When indium-site lead (Pb(In)) in rhombohedral Cu3InO2 (space group No. 166) (1 in 4) is calculated with PBE, the lattice constant a is 5.921 Å, the lattice constant c is 9.854 Å, the mean distance from the doped site to its 2 nearest neighbours is 2.530 Å and the change in volume per atom is -0.085 %. When the (0 1 0) surface of monoclinic WZnSr2O6 (5.6 Å film) is calculated with PBE0@PBE, the electron affinity is 1.47 eV. When monoclinic GeSi2N4 (space group No. 11) is calculated with HSE06@PBE, the calculated band gap is 5.08 eV. We ran LDA on the (11-20) surface of HgTiN2 (space group P3m1) (3.4 Å film) (remark: doubtful: it includes the strain energy of another functional's geometry) and found that its surface energy is 1.12 J/m².